At the r2SCAN+rVV10 level, ScTe2 (Immm) shows a total magnetic moment per atom of 0.00 μB per atom.

At the HSE06 hybrid DFT level, Ca1 Cr2 Mg28 O32 Pd1 (Fmm2) shows a formation energy from the elements of -2.64 eV per atom.

At the r2SCANh level, La7 O48 Sb8 Ti8 Y1 (P312) shows a total magnetic moment per atom of 0.00 μB per atom.

At the band alignment in G0W0 (on r2SCAN's bands) level, an In1 Mg2 O6 Ta1(11-20) slab (R3) (remark: from the mean of two faces 0.4 eV apart; a learned potential puts a cut that couldn't be used 0.25 J/m² lower) shows a quasiparticle ionisation energy (IE) from G_0W_0 of 8.77 eV and a depth of the G0W0 conduction band minimum below the vacuum level at the most stable surface of 2.47 eV.

At the r2SCAN meta-GGA level, Cu1 Ir1 Mg2 O6 (P1) shows a theoretical density of 6.47 g/cc, an energy relative to the most stable decomposition products of 46 meV/atom and an energy of cohesion of 4.76 eV per atom.

At the r2SCAN meta-GGA level, Ca1 Mg1 S2 (R-3m) shows a shear modulus G of 45 GPa and a tensile modulus of 112 GPa.

At the r2SCAN+rVV10 level, the (11-2) surface of SmIO5 (C2/c) (remark: 4f levels left out) shows an EA (semi-local DFT) of 5.18 eV and an IE (semilocal DFT) of 7.23 eV.

According to r2SCAN meta-GGA, Cd24Zn7NiO32 (Cm) has a formation energy from the elements of -1.26 eV per atom.